- C<sub>34</sub>H<sub>26</sub>Co<sub>2</sub>N<sub>8</sub>O<sub>10</sub> [P-1, no. 2]: r2SCAN+rVV10 energy of formation -0.26 eV per atom
- Mg6PdIn [P4/mmm]: DFT (r2SCAN) energy of formation -0.22 eV per atom
- Fe5Co3 [C2/m]: DFT (r2SCAN) energy of formation -0.15 eV per atom
- Rb2AgCaBr6 [P4/mmm]: r2SCAN+rVV10 energy of formation -1.58 eV per atom
- K<sub>2</sub>Cu<sub>2</sub>PaS<sub>4</sub> (potassium copper protactinium sulfide) [C2/m, no. 12]: DFT (r2SCAN) energy of formation -1.33 eV per atom
- Mn-Fe-Ga compound MnFeGa [P6<sub>3</sub>/mmc, no. 194]: DFT (r2SCAN) energy of formation -0.15 eV per atom
- Sc-Rh-Au compound Sc<sub>6</sub>Rh<sub>2</sub>Au [Immm, no. 71]: DFT (r2SCAN) energy of formation -0.68 eV per atom
- K<sub>2</sub>(ClF<sub>4</sub>)(HF<sub>2</sub>) [P-1, no. 2]: DFT (r2SCAN) energy of formation -1.87 eV per atom
- PbZnVO<sub>4</sub>(OH) [Pnma, no. 62]: DFT (r2SCAN) energy of formation -1.92 eV per atom
- PuOCl<sub>2</sub> [Immm, no. 71]: r2SCAN+rVV10 energy of formation -2.61 eV per atom
- Cs2RbMoBr6 [Fm-3m]: r2SCAN+U+rVV10 energy of formation -1.59 eV per atom
- CsHfPS<sub>5</sub> [P-1, no. 2]: r2SCAN+rVV10 energy of formation -1.22 eV per atom